DFT results

V_O filled by one H in amorphous In-Ga-O, In:Ga = 2:1, one H–Ga bond (1.86 Å) and one H–In bond (1.89 Å), first O neighbour of H at 2.55 Å, defect in the -1 charge state by r2SCAN (remark: a learned potential made the glass; this method's wavenumbers just missed their lab check) => maximum harmonic vibrational wavenumber of H 1420 cm^-1, Bader charge of the hydrogen atom -0.50 e
interstitial H in amorphous In-Ti oxide (In:Ti = 5:1), charge -1, with H bonded to Ti at 1.86 Å, and 2.38 Å from the nearest O by r2SCAN (remark: a learned potential made the glass; this method's wavenumbers just missed their lab check) => maximum harmonic vibrational wavenumber of H 1228 cm^-1, Bader charge of the hydrogen atom -0.52 e
V_O filled by one H in amorphous In-Si-O, In:Si = 5:1, charge -1, H coordinated to Si at 1.49 Å, nearest-neighbour O of H at 2.47 Å by r2SCAN (remark: a learned potential made the glass; this method's wavenumbers just missed their lab check) => maximum harmonic vibrational wavenumber of H 2110 cm^-1, Bader charge of the hydrogen atom -0.76 e
amorphous indium lanthanum oxide (In:La = 5:1 in atomic ratio) with interstitial hydrogen, q = -1, d(H–In) = 1.86, 2.24 Å, d(H–La) = 2.54 Å, nearest H···O = 2.62 Å by r2SCAN (remark: a learned potential made the glass; this method's wavenumbers just missed their lab check) => maximum harmonic vibrational wavenumber of H 1398 cm^-1, Bader charge of the hydrogen atom -0.50 e